Calculations on Hg3Zn5S6Te2 in P3m1 (+0.5% uniaxial strain along [0001]) with revPBE0 yield a calculated VBM–CBM gap of 1.26 eV.
Calculations on CaHgPH in P63mc with PBEsol yield a calculated VBM–CBM gap of 0.75 eV.
Calculations on Fe5Ni6Al in Immm with HSE06 yield a calculated VBM–CBM gap of 0.00 eV.
With LDA, we obtain for Ga3Al3Sb2PAs3 in Cm (-1.5% uniaxial strain along [100]) a calculated VBM–CBM gap of 0.65 eV.
Calculations on Ga3AlSe3S in P3m1 (at 3 GPa) with HSE06+D3(BJ) yield a calculated VBM–CBM gap of 1.51 eV.
Calculations on Cu5WSi4 in P4/mmm with HSE06 yield a calculated VBM–CBM gap of 0.00 eV.
Calculations on strontium peroxide in Pnma with HSE06 yield a calculated VBM–CBM gap of 4.47 eV.
Calculations on Pb2Sn2SeS3 in Cmmm with HISS yield a calculated VBM–CBM gap of 0.00 eV.
Calculations on Sn4N2TeSe in P-6m2 with HSE12 yield a calculated VBM–CBM gap of 0.00 eV.
With HSE06@PBE, we obtain for Sn2Pb2GeSTe4 in Imm2 (-1% biaxial strain in the (001) plane) a calculated VBM–CBM gap of 0.75 eV.
Calculations on C6H12AgN2O8 in P-1 (+1.2% biaxial strain in the (001) plane) with HSE06+D3(BJ) yield a calculated VBM–CBM gap of 0.00 eV.
With r2SCAN, we obtain for AgCa2GaTe4 in I-42m a calculated VBM–CBM gap of 1.60 eV.
Calculations on C3Se2 in Cmce (on the lattice of C3S2) with rev-vdW-DF2 yield a calculated VBM–CBM gap of 1.09 eV.
Calculations on Ag3Cd2SbO6 in C2/m with LDA yield a calculated VBM–CBM gap of 0.00 eV.
With HSE03, we obtain for FeCo9Pd2 in P3m1 (on the lattice of FeCo9Ni2) (remark: doubtful: the cell isn't fully relaxed) a calculated VBM–CBM gap of 0.00 eV.
With HLE17, we obtain for RuRhNi2Cu8 in I4/mmm a calculated VBM–CBM gap of 0.00 eV.
Calculations on Co4Si in I4/m (spins up-up-down) with LDA yield a calculated VBM–CBM gap of 0.00 eV.
Calculations on Sr2Zn2GeSn in P-6m2 with HSE12s yield a calculated VBM–CBM gap of 0.00 eV.
With LDA, we obtain for Cs4Ag2PAs in Amm2 (+1.6% biaxial strain in the (100) plane) a calculated VBM–CBM gap of 0.88 eV.
With AK13, we obtain for NiCrF5 in C2/c a calculated VBM–CBM gap of 1.97 eV.
Calculations on Ru2PtAl3 in P4/mmm (at 10 GPa) with HSE12 yield a calculated VBM–CBM gap of 0.00 eV.
Calculations on TeI4 in I41/amd (+1.5% uniaxial strain along [001]) with r²SCAN+D3(BJ) yield a calculated VBM–CBM gap of 1.82 eV.
Calculations on Ru3PtNi2 in P3m1 with HSE06 yield a calculated VBM–CBM gap of 0.00 eV.
Calculations on Mg8SeTe7 in Pmm2 with HISS yield a calculated VBM–CBM gap of 3.42 eV.
With revPBE0, we obtain for SrTiPb2O6 in F-43m a calculated VBM–CBM gap of 4.19 eV.
Calculations on Rh3Co in P63/mmc with PBEsol yield a calculated VBM–CBM gap of 0.00 eV.
With HSE06, we obtain for TaHf7 in I4/mmm a calculated VBM–CBM gap of 0.00 eV.
Calculations on Ag3CuY4Te8 in P-4 with B1WC yield a calculated VBM–CBM gap of 2.35 eV.
In the lab, unstrained Ag2ZnSiS4 (Pc) shows an optical gap of 3.28 eV. With r²SCANh, we obtain for Ag2ZnSiS4 in I-4 (-4.5% biaxial strain in the (001) plane, other dimensions held) a calculated VBM–CBM gap of 3.12 eV.
Calculations on La2Pd4GaAl3 in P-4m2 (-1.2% uniaxial strain along [001]) with LDA+SOC yield a calculated VBM–CBM gap of 0.00 eV.
With PBEsol, we obtain for ZrRh6Ga in P4/mmm a calculated VBM–CBM gap of 0.00 eV.
With DSH, we obtain for CH3Cl3Sn in Pnma a calculated VBM–CBM gap of 7.17 eV.